1. IrSi (iridium monosilicide) [P2₁/c]: r²SCAN Ir–Si nearest-neighbor distance 2.40 angstrom
2. Fe₄CoGa [P4/mmm]: r²SCAN average Fe Bader charge 0.07 e, average Co Bader charge -0.22 e, average Ga Bader charge -0.05 e
3. Rb₂KScBr₆ [P2₁/c]: r²SCAN+rVV10 per-atom electron population of the occupied Rb(4p) states 6.0, band center ε_4p − E_VBM of occupied Rb states -8.87 eV, per-atom electron population of the occupied K(3p) states 6.0, band center ε_3p − E_VBM of occupied K states -11.64 eV, per-atom electron population of the occupied Sc(3d) states 1.5, per-atom electron population of the occupied Br(4p) states 5.6
4. CdMoO₂(PO₄) [P2₁/c]: r²SCAN+U average Cd Bader charge 1.46 e, average Mo Bader charge 2.66 e, average P Bader charge 3.89 e, average O Bader charge -1.33 e
5. Ra₂YUO₆ [I4/m]: r²SCAN+U U–O nearest-neighbor distance 2.16 angstrom, Y–O nearest-neighbor distance 2.26 angstrom, Ra–O nearest-neighbor distance 2.93 angstrom
6. SmNi₄Sn₂ [I4/mcm]: r²SCAN formation energy -0.4 eV atom⁻¹
7. Sr₃PdSn₃Bi₂ [P6̄2m]: r²SCAN+rVV10 (remark: elastically unstable) C11 38.4 GPa, C12 72.7 GPa, C13 26.8 GPa, C33 93.1 GPa, C44 21.2 GPa
8. Sr3Ga2Ge4 [C2/m]: r²SCAN formation energy -0.6 eV atom⁻¹